{"formula": "4H-SiC", "sg": "P63mc", "case": "Sc on Si's site next to Ti on Si's site, 4H polytype, charge 0, spin 1/2, on the quasi-cubic site of Si and the quasi-cubic site of Si, about C1 symmetry, nucleus: C with 4 Si at 1.87 to 1.90 Å, 2.8 Å from the atom with the most spin, the lower in isotropic coupling's size of 2 such", "xc": "DD-PBE0 on HSE06 geometries", "A_iso(¹³C) [MHz]": 12.6, "b(¹³C) (where A∥ = a + 2b) [MHz]": 7.32, "∫(ρ↑ − ρ↓) dV over the atom's Voronoi cell [electrons]": 0.066}
{"formula": "carbon (C)", "sg": "Fd-3m", "case": "substitutional chromium (Cr_C), charge 0, spin 1, about Td symmetry, nucleus: C with 4 C at 1.54 Å, 3.56 Å from the atom with the most spin, mean of 6 alike", "xc": "PBEsol on HSE06 geometries", "A_iso(¹³C) [MHz]": 0.04, "b(¹³C) (where A∥ = a + 2b) [MHz]": 0.47, "∫(ρ↑ − ρ↓) dV over the atom's Voronoi cell [electrons]": 0.000}